Computed values

HSE06-D3(BJ)//r2SCAN+rVV10 with a CCSD(T) cluster correction run on α-cristobalite SiO2(101) surface with 4.9 single silanols/nm², etch step (*O)GeF3 + HCl(g) → *OH + GeClF3(g) (HCl breaking the last Ge-O back bond; once the site has reacted with 2 HF; Ge in place of the reacting Si atom; the site also has a dative bond to *OH), 1.63 nm² surface cell (remark: not checked against measurements; a better way to the gas may need less) finished: desorption energy of the gas-phase product = 0.50 eV
r2SCAN+rVV10 run on Ru(0001) with 4.0 F per nm² on its terrace, etch step *RuF4 + *F → RuF5(g) (the Ru is an adatom, and takes F from the terrace), 1.01 nm² cell (remark: not checked against measurements; the open-shell product is less sure) finished: E_des of the gaseous product = 4.70 eV, desorption energy of the gaseous product from its lowest adsorbed form found = 4.79 eV